Benchmark for cinnabar (HgS) (P3221)

Transverse speed of sound
- calculated, PET-OMAD-S (machine-learned potential): 1.302 km/s
- calculated, r²SCAN+rVV10: 1.34 km/s
- calculated, DFT (LDA): 1.456 km/s
- calculated, PET-OMat-S (machine-learned potential): 1.022 km/s
- calculated, DFT (r2SCAN): 1.215 km/s
- calculated, DFT-PBEsol: 1.305 km/s
- expt.: 1.27 km/s (cinnabar)

C11
- calculated, PET-OMAD-S (machine-learned potential): 38.22 GPa
- calculated, r²SCAN+D3(BJ): 38.31 GPa
- calculated, DFT-PBEsol: 38.04 GPa
- calculated, r²SCAN+rVV10 and r²SCAN: 41.6 GPa
- calculated, rev-vdW-DF2: 38.04 GPa
- calculated, r²SCAN+rVV10: 40.78 GPa
- calculated, vdW-DF3-opt1: 40.94 GPa
- calculated, DFT (LDA): 60.38 GPa
- calculated, DFT (r2SCAN): 29.25 GPa
- calculated, PET-MAD-S 1.6+D3(BJ) (machine-learned potential): 42.65 GPa
- calculated, PET-OMat-S (machine-learned potential): 14.52 GPa
- calculated, PBE+D3(BJ): 37.18 GPa
- expt.: 35.36 GPa (α (cinnabar), single crystal, constant electric field)
- expt.: 35 GPa (α, 300 K)

Static dielectric constant
- calculated, DFT (r2SCAN): 13.26
- calculated, r²SCAN+rVV10: 16.9
- calculated, r²SCAN and r²SCAN+rVV10: 16.9
- expt.: 20 (cinnabar, at 1 MHz)